Formula & Symmetry & Functional & Remark & Result & expt. \\
\hline
ordered AsTe$_{0.5}$Se$_{2.5}$ & Cmcm, No. 63 & r2SCAN+D4 & - & calculated E$_{g}$^dir 0.23 eV & - \\
pyrochlore Y2Ti2O7 & Fd-3m & PBE0 & - & calculated E$_{g}$^dir 5.30 eV; calculated band gap with SOC 5.29 eV; mass per unit volume 5.02 g/cc; energy relative to competing phases -6 meV per atom & density = 5030 kg/m³ \\
BaGe$_{2}$O$_{5}$ & Cmce, No. 64 & HSE06 hybrid DFT & - & calculated E$_{g}$^dir 3.97 eV; mass per unit volume 6.12 g/cc; energy relative to competing phases 59 meV per atom & - \\
RaAs8 & P-1 & HSE06 hybrid DFT & - & calculated E$_{g}$^dir 1.40 eV & - \\
CsNdCdTe3 & Cmcm & HSE06 hybrid DFT & 4f levels left out & calculated E$_{g}$^dir 2.22 eV; calculated band gap with SOC 1.90 eV & - \\
Sb$_{2}$AsSe$_{2}$ & C2/m, No. 12 & HSE06 hybrid DFT & - & calculated E$_{g}$^dir 0.52 eV & - \\
Sr$_{3}$ErRhO$_{6}$ & R-3c, No. 167 & HSE06 hybrid DFT & 4f levels left out & calculated E$_{g}$^dir 4.19 eV & - \\
Na$_{3}$InO$_{3}$ & P-1, No. 2 & HSE06 hybrid DFT & - & calculated E$_{g}$^dir 3.05 eV & - \\